Within r²SCAN, Mn2SbTe (P-6m2, no. 187) is found to have a volume per atom of 23 Å³ per atom.